DFT results

Within PBEsol, the (111) surface of CaTbFe2Si4 (Pm, monoclinic) (spin-restricted) is found to have a surface energy of 1.6 J/m2. Within r2SCAN, the (10-14) surface of Hf3N (R-3m) is found to have a surface energy of 1.8 J/m2. The (331) surface of Sr6Si2O9Te (Fm-3m, cubic) was studied in r2SCAN (remark: may be polar), where its surface energy equals 1.2 J/m2. Within r2SCAN, the (100) surface of SrMgB2O5 (P2_1/c, monoclinic) is found to have a surface energy of 0.6 J/m2. Within r2SCAN, the (211) surface of SrLaAlGeO6 (F-43m) (remark: may be polar) is found to have a surface energy of 2.4 J/m2. Within r2SCAN, the (101) surface of Ba2ThO4 (Pbam, orthorhombic) is found to have a surface energy of 0.8 J/m2. Within r2SCAN+rVV10, the (11-20) surface of Mg3Cd3Zn2S8 (R3m, rhombohedral) is found to have a surface energy of 0.7 J/m2. The (10-10) surface of RbW3Te3 (P6_3/m, hexagonal) was studied in r2SCAN+rVV10, where its surface energy equals 0.3 J/m2. Within r2SCAN, the (211) surface of ScPt2Al (Fm-3m, cubic) is found to have a surface energy of 1.5 J/m2. Within r2SCAN, the (001) surface of Y2Ge5 (Immm, orthorhombic) is found to have a surface energy of 1.0 J/m2. Within r2SCAN, the (001) surface of Zr2WCd2 (I4/mmm, tetragonal) is found to have a surface energy of 1.0 J/m2. Within r2SCAN+rVV10, the (01-18) surface of Ca2Cd2As2Se (R-3m, rhombohedral) is found to have a surface energy of 0.7 J/m2. The (001) surface of RbBa2Pt8 (Cm, monoclinic) was studied in r2SCAN, where its surface energy equals 0.8 J/m2. The (001) surface of ScAg3Hg2 (P4/mmm, tetragonal) was studied in r2SCAN, where its surface energy equals 0.9 J/m2. Within r2SCAN, the (01-18) surface of LuScZrWRu4 (R3m, rhombohedral) is found to have a surface energy of 2.2 J/m2. The (001) surface of Nb2N3 (Immm, orthorhombic) was studied in r2SCAN, where its surface energy equals 1.1 J/m2. Within r2SCAN, the (0001) surface of V4AlC3 MAX phase is found to have a surface energy of 2.4 J/m2. The (001) surface of Cs2Cd3Te4 (Ibam) was studied in r2SCAN+rVV10 (remark: may be polar), where its surface energy equals 0.7 J/m2. Within r2SCAN, the (110) surface of Ca9Nb2O9 (I4/mmm, tetragonal) is found to have a surface energy of 0.9 J/m2. The (01-12) surface of Y2Mg2NiCuBi4 (R3m, rhombohedral) (spin-restricted) was studied in r2SCAN+rVV10, where its surface energy equals 1.0 J/m2. Within r2SCAN+rVV10, the (210) surface of FeB-type LaSi (Pnma, orthorhombic) is found to have a surface energy of 1.1 J/m2. Within r2SCAN, the (0001) surface of Mn8Co13Sb8 (R3m, rhombohedral) is found to have a surface energy of 1.4 J/m2. The (11-20) surface of Ta8Os3Ir5Be3Al3Sn5 (R3m, rhombohedral) was studied in r2SCAN, where its surface energy equals 2.3 J/m2. The (0001) surface of Ni2Ir11HgSn12Bi2 (R-3m) (no spin) was studied in r2SCAN, where its surface energy equals 0.4 J/m2. Within r2SCAN, the (01-15) surface of ScReC2 (R3m) is found to have a surface energy of 2.4 J/m2. Within r2SCAN, the (10-17) surface of PdHfTi2S6 (R-3, rhombohedral) is found to have a surface energy of 0.5 J/m2. Within r2SCAN+rVV10, the (20-1) surface of BaSrIr (P2_1/m, monoclinic) is found to have a surface energy of 0.4 J/m2. The (001) surface of MgScInS4 (Imma, orthorhombic) was studied in r2SCAN+rVV10, where its surface energy equals 0.7 J/m2. Within r2SCAN, the (10-10) surface of LiCu3AlSbO6 (P-6c2) (remark: may be polar) is found to have a surface energy of 1.1 J/m2. The (101) surface of Ni2ZnGe3 (P-4m2, tetragonal) (spin-restricted) was studied in r2SCAN, where its surface energy equals 1.0 J/m2. The (110) surface of Rb2VSe3 (C2/m) was studied in r2SCAN+rVV10 (remark: perhaps lowered by a distortion), where its surface energy equals 0.3 J/m2. Within r2SCAN, the (2-11) surface of LiScHf5Zr14O39 (P1, triclinic) (remark: may be polar) is found to have a surface energy of 1.5 J/m2.